Simulation summary

r2SCAN predicts that C on the O site (C_O) in α-quartz O2Si (total spin moment of 1 μB in the +1 charge state and 2 μB in the 0 charge state, with a metastable structure in the 0 charge state) (remark: one charge is never the lowest (negative U)) has a mass-weighted displacement ΔQ between the charge states (+1/0) of 10.48 amu^½ Å and a largest displacement of an atom between the charge states (+1/0) of 0.82 Å.
CCSD(T)//ωB97X-D3(BJ) predicts that the gas-phase dissociative ionization e⁻ + InEtCl → InEt + Cl⁺ + 2 e⁻ (remark: not checked against measurements) has a thermochemical threshold energy at 0 K of 15.71 eV.
r²SCAN + T-matrix and Boltzmann transport predicts that Zr on the Ga site (Zr_Ga) in beta-Ga2O3 (octahedral Ga site, +1 charge state, free-carrier scattering neglected, defect concentration 1×10²⁰ cm⁻³) (remark: this method missed its lab check on dopants that give free carriers; the defect's scattering is probably a little low; the longest shear waves are probably too slow) has a mean phonon-defect scattering rate from the force-constant change alone (1 THz) of 0.14 ns⁻¹.
HSE06 on r²SCAN geometries predicts that an O atom (bonded to 1 In, 1 Ga and 2 Zn at 1.88 to 2.42 Å) in low-density non-crystalline InGaZnO4 (mass density 4.75 g/cm³) (pristine, quenched model 2) (remark: such values missed their lab check; a learned potential made the glass) has a quadrupole coupling C_Q of ¹⁷O of 2.69 MHz.
rev-vdW-DF2//r²SCAN+rVV10 predicts that the reaction N(surface) + 3 HF(g) → 3 F(surface) + NH3(g) on β-Si3N4(10-10) after exchange of 2.3 N/nm² for F at a F:N ratio of 3:1, starting from the bare surface (1.32 nm^2 surface supercell) (remark: not checked against measurements; a rebuilt layer, which a real surface needn't reach) has a mean reaction energy (from zero up to this coverage) of -6.96 eV and a mean reaction energy (from 1.5 per nm² up to this coverage) of -6.34 eV.
r²SCAN+rVV10 gives a free-standing cubic (P-43m) HfO2(111) slab with 5 cation layers (at +1.5% biaxial strain, bare, held to its symmetry) (remark: not checked against measurements) an energy of the equally strained crystal that it was cut from relative to the bulk monoclinic (P21/c) phase without strain of 164.8 meV per cation.
HSE06 on r²SCAN geometries gives 1.85 at.% Ga-substituted Ge (Fd-3m, impurity density 8.1×10²⁰ cm⁻³) (non-SOC calculation, ordered array of neutral impurities, host at its undoped r2SCAN lattice constants, conduction band edge defined at L) (remark: not checked against measurements) a band velocity relative to the undoped band's (corrected for the array's band folding, at the Fermi surface) of 1.01, a spectral weight kept by the unfolded band (at the Fermi surface) of 96 %, a share of the band on Ga (at the Fermi surface) of 3.5 % and a share of the band on the replaced atom before doping (at the Fermi surface) of 1.9 %.
HSE06 gives the Ga-vacancy pair (Ga_Zn–Vac_Zn) in OZn (charge 0, spin 1/2, about C1 symmetry, nucleus: Ga with 4 O at 1.80 to 1.90 Å, part of the defect, 4.77 Å from the atom with the most spin) a quadrupole coupling eQVzz/h of ⁶⁹Ga of -21.8 MHz, a field-gradient asymmetry η of 0.55 and a net spin on the atom (in its Voronoi cell) of 0.000 electrons.
rev-vdW-DF2 gives cyclo[C(CH3)CH2CH2CH2CH2CH]* on Mo(110) (remark: this method missed its lab check on binding energies) a harmonic free energy of adsorption at 10 Pa (200 °C) of -0.21 eV, a harmonic free energy of adsorption at 10 Pa (300 °C) of 0.09 eV and a harmonic free energy of adsorption at 10 Pa (400 °C) of 0.38 eV.
HISS + one-dimensional multiphonon theory with HSE06 coupling predicts that interstitial O in bixbyite In2O3 [Ia-3] (net spin 1 μB at charge -1 and 0 μB at charge -2) (remark: one charge is never the lowest (negative U); the host also self-traps holes; from an extrapolated curve; other routes probably dominate; such values missed their lab check badly, and real capture can be far faster) has a direct multiphonon capture cross-section at 300 K (hole capture at charge -2) of 5.4e-17 cm².
ωB97M-V/SMD//B3LYP-D4 predicts that the intermediate in the aqueous cleavage of the Ti-N bond of Ti(OH)3-NHTi(OH)3 (a cluster model of the oxidised surface of a nitride of Ti) by NH3 (3 further explicit waters, etchant at 1 mol/L, a path on which the metal first binds the new group; at this point: with the bond whole and a new group other than water on the metal) has a Ti-N Wiberg bond order (bond to the leaving group) of 0.47, an intrinsic atomic orbital charge on the central Ti of 1.50 e and an intrinsic atomic orbital charge on the leaving N of -0.94 e.
optB88-vdW//PBE0-D3(BJ) predicts that the gas-phase reaction Si2H6 → SiH3SiH + H2 (remark: the same calculation in ωB97M-V missed its lab check on main-group barriers; the saddle lies below the separated products) has an activation enthalpy at 298 K (one step) of 196.0 kJ/mol.
PBEsol gives Zr3O [P6322] (r2SCAN structure) a mean Fermi velocity of 2.36 ×10⁵ m/s.
r²SCAN+rVV10 predicts that wurtzite AlN, 180° DW, (11-20) wall plane, V_N at the wall (armchair IDB with a defect of charge +1 per 107 Å² of wall, coherent flat-wall migration) (remark: not checked against measurements; uncorrected for its images' field, which can attract the wall) has a barrier for the wall to step through the defect (easier direction) of 1.827 eV, a barrier for the wall to step through the defect (harder direction) of 1.827 eV, a highest overall climb for the wall to pass the defect (easier direction) of 2.282 eV and a highest overall climb for the wall to pass the defect (harder direction) of 2.304 eV.
PBE0-D3(BJ)//ωB97X-D3(BJ) gives F atom loss from gaseous IrF(CO)2 to form Ir(CO)2 (remark: not checked against measurements) a bond dissociation energy at 0 K of 4.68 eV.
harmonic transition-state theory on RPBE//rev-vdW-DF2 gives the reaction CH3OH* → CH2OH* + H* on Al-terminated Al3Ta(110) a log10 of the forward rate constant in s⁻¹ (200 °C) of -5.1, a log10 of the forward rate constant in s⁻¹ (300 °C) of -2.1, a log10 of the forward rate constant in s⁻¹ (400 °C) of 0.0 and a log10 of the reaction probability per collision from the gas (300 °C) of -16.1.
PBE0-D3(BJ)/SMD//B3LYP-D4 with 12 explicit outer waters gives the displacement of 2 H2O from [Zr(OH)2(H2O)6]²⁺(aq) by C3H4O4(aq) to form [Zr(C3H3O4)(OH)(H2O)5]²⁺(aq) (ligand, in any protonation state: malonate) (remark: not checked against measurements, and ωB97M-V/SMD's mean absolute error on binding constants is 1.8 log units) a log10 of the equilibrium constant at 25 °C of 2.5.
rev-vdW-DF2 predicts that F3Rh [R-3c] (remark: not checked against measurements) has a harmonic free energy of formation at 200 °C (from solid Rh and F2 gas at 1 bar) of -1.278 eV/atom, a harmonic free energy of formation at 300 °C (from solid Rh and F2 gas at 1 bar) of -1.214 eV/atom and a harmonic free energy of formation at 400 °C (from solid Rh and F2 gas at 1 bar) of -1.152 eV/atom.
r2SCAN gives Br at an interstitial site (Br_i) in Ir [Fm-3m] (energetically preferred site, Br with 4 neighboring Ir) a Bader charge of Br of 0.13 e and a Bader volume of Br of 11.8 Å³.
HSE06 gives the N_O defect in a-In-Ga-Zn-O with a cation ratio of In:Ga:Zn = 1:3:2 (oxygen position formerly bound to one gallium (1.82 Å) and three zinc atoms (1.99, 2.00, 2.02 Å)) (remark: a learned potential made the glass; not checked against measurements, and a related check on crystals missed; one site in one model) a transition level above valence band (+1/-1) of 1.54 eV.
PBE0-D3(BJ)//ωB97X-D3(BJ) predicts that the gas-phase dissociative ionization e⁻ + SiCl3(dmae) → SiCl3⁺ + dmae + 2 e⁻ (dmae: 2-dimethylaminoethoxo) (remark: not checked against measurements) has a thermochemical threshold energy at 0 K of 12.65 eV.
r²SCAN ΔSCF on r²SCAN+rVV10 geometries gives a C atom (bonded to H, C and N, and to Ru of the surface; one of 2 alike) of intact adsorbed 1,3-dimethylimidazol-2-ylidene on bare Ru(0001) (coverage 0.99 per nm²) (remark: its lab check passed, but had no case like this) a core-level C 1s binding energy (from the Fermi level, calibrated to one measured line) of 285.25 eV.
PBE0-D3(BJ)//ωB97X-D3(BJ) predicts that the gas-phase dissociative electron attachment e⁻ + Si(CH2SiMe3)F3 → Si(CH2SiMe3)F2 + F⁻ (remark: not checked against measurements) has a thermochemical threshold energy at 0 K of 3.54 eV.
CCSD(T)//ωB97X-D3(BJ) gives the RuH2 + Cl⁺ + 2e⁻ channel in the electron ionization of gas-phase RuH2Cl (remark: not checked against measurements; a species has a lower, rearranged form) a thermochemical threshold energy at 0 K of 16.30 eV.